Computed values

compound & symmetry & system & method & result \\
\hline
Nb$_{4}$CoSi & P4/mcc & - & r²SCAN & relative increase in electrical resistivity with temperature at 300 K 0.37 % per K; volume resistivity at 77 K 14 μΩ·cm; electrical resistivity ρ at 300 K of a 8 nm wire oriented along the most favourable of the three axes 92 μΩ·cm; current-weighted MFP at 300 K 1.8 nm; τ$_{Drude}$ (300 K) 6.3 fs; electronic contribution to the thermal conductivity at 300 K (Wiedemann–Franz law) 7.1 W/(m K) \\
ScNiZn & Cmcm & - & r²SCAN & T$_{c}$ (μ* = 0.10) 0.40 K; T$_{c}$ (μ* = 0.16) 0.00 K \\
BaB$_{2}$S$_{4}$ & Cc & electrons & r2SCAN + SOC & 600 K Seebeck coefficient when doped to 1e+18 carriers per cubic centimeter -651 μV/K; 600 K Seebeck coefficient when doped to 1e+19 carriers per cubic centimeter -452 μV/K; 600 K Seebeck coefficient when doped to 1e+20 carriers per cubic centimeter -256 μV/K; 600 K Seebeck coefficient when doped to 1e+21 carriers per cubic centimeter -76 μV/K \\
Cu$_{2}$ZnSnSeS$_{3}$ & P1 & - & r²SCAN & average Cu vibrational frequency ω$_{av}$ 114 cm^-1; average Zn vibrational frequency ω$_{av}$ 144 cm^-1; average Sn vibrational frequency ω$_{av}$ 140 cm^-1; average Se vibrational frequency ω$_{av}$ 159 cm^-1; average S vibrational frequency ω$_{av}$ 265 cm^-1 \\